According to DD-PBE0 on HSE06 geometries, the Nb_Hf-Hᵢ complex in monoclinic HfO₂ (charge +1, spin 1/2, about C1 symmetry, nucleus: O with 1 Nb at 2.15 Å and 3 Hf at 2.16 to 2.24 Å, 2.15 Å from the atom with the most spin) has a ¹⁷O isotropic hyperfine coupling constant of -0.82 MHz, an axial component of the ¹⁷O hyperfine tensor, (A∥ − A_iso)/2 of -3.04 MHz, an e²qQ/h for ¹⁷O of 0.96 MHz and a Voronoi spin population of the atom of 0.022 electrons.
At the RPBE//rev-vdW-DF2 level, SiH₂Cl₂ on Si-terminated tetragonal WSi₂(112) in the presence of preadsorbed oxygen (12.9 × 10¹⁴ atoms/cm²) (in-plane cell area 1.24 nm²) (remark: the same calculation in rev-vdW-DF2 missed its lab check on clean surfaces; the surface itself rearranges; may include a further rebuilding of the surface) shows a ΔE_ads (negative for stable adsorption) of 0.25 eV and a coverage-induced change in adsorption energy from the clean surface (positive if weaker) of 0.08 eV.
According to PBEsol ΔSCF on r2SCAN geometries, the Al_Si-F_C complex in 4H-SiC (4H polytype, charge +2, on the C site with 4 Si at 1.89 Å and the Si site with 4 C at 1.89 to 1.90 Å, atom: Al with 3 C at 1.92 to 1.93 Å and 1 F at 2.02 Å, part of the defect) (remark: such values missed their lab check, which had only other elements) has an Al 2p core-level binding energy shift relative to substitutional Al on the Si site in charge state -1 of 2.19 eV.
At the r2SCAN+rVV10 level, the ligand transfer F* + SiHCl3 → Cl* + SiHFCl2, which hands Cl to a top Li atom (originally bonded to 5 F) on LiF(100) (1.18 nm² cell) (remark: this method missed its lab check on barriers; the saddle may be that of another motion) shows an activation energy from the adsorbed state of 0.82 eV, a ΔETS (relative to the separated reactants) of 0.43 eV, a barrier for the reverse step, starting from the adsorbed products of 1.09 eV and an overall activation energy with desorption included, taken as the largest climb from any state to a later one of 0.82 eV.
At the PBEsol on r2SCAN+rVV10 geometries level, a free-standing (101) film of 6 cation layers cut from tetragonal (P42/nmc) Hf0.5Zr0.5O2 (indexed on a 3.6 × 3.6 × 5.2 Å cell, Hf and Zr in alternate planes, with 2 H2O taken up on each face, doped with 1 La for Hf and 1 interstitial H per 45 Å² cell, dopants in the second cation layer at the face with the higher vacuum level before doping) (remark: not checked against measurements) shows an E_sol (from H₂O and hexagonal La₂O₃, releasing m-HfO₂) of -0.518 eV per La.
At the HSE06 on r2SCAN geometries level, MgZnO₂ (Pmc21) with Sn replacing 6.25% of the Mg atoms, i.e. 1.3×10²¹ Sn atoms per cm³ (ordered alloy, periodic dopants in charge state q = 0, undoped lattice parameters from r2SCAN, w/o SOC) (remark: not checked against measurements) shows a calculated band center of the second-lowest in-gap dopant band relative to E_VBM of 1.98 eV, a calculated lower edge of the second-lowest in-gap impurity band relative to the valence band maximum of 1.81 eV, a calculated E_top(second-lowest impurity band, in gap) − E_VBM of 2.02 eV, a fractional occupancy of the second-lowest impurity band within the band gap of 100 %, a fraction of the second-lowest impurity band in the gap localized on Sn of 34 % and a share on Sn's neighbours of the second-lowest impurity band in the gap of 51 %.
According to HSE06 on r2SCAN geometries, a Ga atom (bonded to 4 O; 3.08 Å from the defect) at interstitial H (charge +1; as a hydroxyl; nearest metals Ga at 2.4 Å, Zn at 2.5 Å, Ga at 2.8 Å, Zn at 2.9 Å and Ga at 3.1 Å) in In-Ga-Zn oxide (amorphous, 3:2:1 metal atomic ratio) (remark: such values missed their lab check; a learned potential made the glass) has a nuclear quadrupole coupling constant C_Q of ⁷¹Ga of -18.9 MHz.
At the harmonic transition-state theory on RPBE//rev-vdW-DF2 level, the reaction TaH(NH3)Cp2* → Ta(NH3)Cp2* + H* on N-terminated ε-TaN(10-11) (remark: the barrier may be far too high, as the path may not begin at the reactant's lowest pose) shows a common logarithm of the rate constant of the back reaction in s⁻¹ per site, at 300 °C and unit coverages of 4.1.
According to TASK on r2SCAN geometries, bromine-doped R3m InGaZnO₄ with a dopant concentration of 3.1×10²¹ cm⁻³ (6.25% of the oxygen sites) (Ga and Zn each in their own layers, supercell of neutral dopants, 3m dopant site with 1 Ga and 3 Zn nearest neighbors, lattice constants from undoped r2SCAN, SOC not included) (remark: not checked against measurements; the structure may be peculiar to so small a cell) has a change in VBM energy due to doping, with the host atom cores as reference of -0.374 eV, a Bloch spectral weight of the VB edge of 70 %, a Br share of the VB edge of 8.7 %, a host-core-aligned shift of the conduction band minimum (CBM) with doping of -0.300 eV, a spectral weight retained by the conduction band edge of 87 % and a CBM weight on Br of 1.4 %.
At the PBEsol ΔSCF on r2SCAN+rVV10 geometries level, a C atom (bonded to 3 H and C; C-C 1.49 Å) of intact adsorbed acetylacetone (enol) on fluorinated anatase TiO₂(101), with 5.2 terminal F and 5.2 bridging F per nm² (areal coverage of 0.86 per square nanometer) (remark: its lab check passed, but had no case like this; a bond of the surface opens) shows a C 1s BE (vs. E_vac of the adsorbate-free surface, one-point calibration to experiment) of 291.43 eV.
At the rev-vdW-DF2 level, the reaction Ru(chd)(CO)3* → Ru(chd)(CO)2* + CO* on Al-terminated RuAl(100) precovered with 14.9 Al per nm² (1.61 nm² cell, chd: 1,3-cyclohexadiene) (remark: this method missed its lab check on clean surfaces' barriers; the saddle has no imaginary mode on a rigid slab; the layer is metastable; it binds differently on the clean surface) shows a transition-state energy relative to that on the clean surface, both referenced to the gas phase of -0.05 eV.
According to optB88-vdW on rev-vdW-DF2 geometries, an ordered monolayer of the amine C4H11N (R-NH2 → RNH2*, R = butyl) on bare CoSi2(111), ending in a Si-Co-Si trilayer (grafting density 3.28 molecules/nm², 2 per simulation cell) (remark: this kind of calculation missed its lab check; such changes were mostly too negative; noisy by about 0.05 eV; not every molecule is bonded to the surface) has a work function change upon coating of -2.15 eV.
According to LAK on r2SCAN geometries, Se-doped BAs (F-43m, 3.12% of As sites substituted, 1.1×10²¹ cm⁻³) (regularly spaced neutral dopants, constrained to the pristine r2SCAN cell, no SO coupling) (remark: not checked against measurements) has a number of conduction-band electrons per donor of 1.
At the PBEsol level, TiAl₃ in No. 139 (D0₂₂, ideal shear in the (010)[100] system, relaxed (other stresses zero)) shows a true shear stress at a shear strain of 21% of 20.4 GPa, a true shear stress at a shear strain of 24.5% of 20.9 GPa and a true shear stress at a shear strain of 28% of 20.3 GPa.
According to r²SCAN, diffusion of Ti along a Σ9 (114)[1-10] symmetrical tilt grain boundary in body-centred cubic Mo (remark: this method missed its lab check) has a segregation energy relative to the most stable site in bulk Mo (negative = favourable) of -0.25 eV.
According to PBEsol, Zn₀.₆₇Mg₀.₃₃O in the flat-layer P6_3/mmc-type hexagonal structure (planarity imposed), cation sites 4.17% occupied by La and 2.08% vacant for charge neutrality (fully relaxed, single Zn₂₉Mg₁₆La₂O₄₈ SQS) (remark: not checked against measurements) has an energy relative to the wurtzite-type (B4) structure of 44.5 meV per formula unit.
At the HSE06 level, the La_Hf-V_O complex in HfZrO₄ in No. 7 (polar orthorhombic phase, Hf and Zr in alternate (001) planes, charge 0, spin 1/2, on the O site with 2 Hf and 1 Zr at a mean 2.11 Å, about C1 symmetry, nucleus: O with 2 Hf at 2.12 to 2.24 Å and 2 Zr at 2.15 to 2.20 Å, 2.2 Å from the atom with the most spin) shows a net p-electron spin within the atom's projector augmented-wave sphere of 0.005 electrons.
According to HSE06, In on Si's site next to Pt on Si's site in diamond cubic Si in Fd-3m (charge 0, spin 1/2, about Cs symmetry, nucleus: Si with 4 Si at 2.36 Å, 7.85 Å from the atom with the most spin, mean of 2 alike) has a Voronoi spin population of the atom of 0.017 electrons, a s-orbital spin population in the atom's PAW sphere of 0.001 electrons, a net p-electron spin within the atom's projector augmented-wave sphere of 0.006 electrons and a d contribution to the site's PAW-sphere spin magnetisation of 0.001 electrons.
According to RPBE on r2SCAN geometries, Ca diffusion via vacancies in ZrN in No. 225 (substitutional on the Zr site, paired with V_Zr) (remark: not checked against measurements; activation energies built on it missed their lab check) has a migration barrier in all three dimensions of 4.15 eV and a highest transition-state energy among the impurity hops, referenced to the ground-state impurity–vacancy complex of 3.08 eV.
According to HSE06, Mo_Al in alpha-Al₂O₃ in No. 167 (charge 0, spin 3/2, about C3 symmetry, nucleus: Al with 6 O at 1.84 to 2.02 Å, 2.7 Å from the atom with the most spin) (remark: the isotropic part lacks core polarization) has an isotropic component of the aluminum-27 hyperfine interaction of -2.29 MHz and a ²⁷Al dipolar hyperfine coupling b (A∥ = a_iso + 2b) of 0.72 MHz.
According to PBEsol, the band of the Al-O stretch of O bonded to Al, In and Zn (mixed with the Zn-O stretch of O bonded to Al, In and Zn; the higher in wavenumber of 2 such; one mode per cell) at the reacting site after the step O-H* + O-AlCl2* → (O)2AlCl* + HCl (earlier: AlCl3 monomer binds at O-H and loses Cl as HCl) on amorphous InGaZnO₄ with 6.9 OH/nm² (in-plane cell area of 1.2 nm²) (remark: not checked against measurements; one small patch, and a learned potential made the glass; other bonds also changed, which the equation doesn't show; the product may have lower forms; rough, from few k-points) has an infrared intensity per cell, sum of the two in-plane polarizations of 71 km/mol.
At the PBEsol on r2SCAN geometries level, Sb diffusion via vacancies in NbSi₂ in No. 180 (substitutional on the Si site, paired with V_Si) (remark: the same calculation in r2SCAN missed its lab check) shows an activation energy of diffusion at a fixed vacancy concentration of 0.56 eV.
At the r2SCAN on HSE06 geometries level, Bi_Si in Si₂N₂O in No. 36 (charge 0, spin 1/2, about C1 symmetry, nucleus: Si with 1 O at 1.63 Å and 3 N at 1.68 to 1.72 Å, 4.67 Å from the atom with the most spin) (remark: the isotropic part lacks core polarization) shows an isotropic ²⁹Si hyperfine parameter A_iso of 9.91 MHz and a ²⁹Si dipolar hyperfine coupling T (A∥ = a_iso + 2T) of -0.64 MHz.
At the rev-vdW-DF2 level, the reaction Al(Me-amd)Cl2* → AlCl2* + Me-amd* on Al/Cu-terminated η2-CuAl(001) (axes b < c < a) (Me-amd: N,N'-dimethylacetamidinate) (remark: this method missed its lab check) shows an activation energy (Ea) relative to the adsorbed reactant state of 0.21 eV and a transition-state energy referenced to the vapour-phase reactant of -1.85 eV.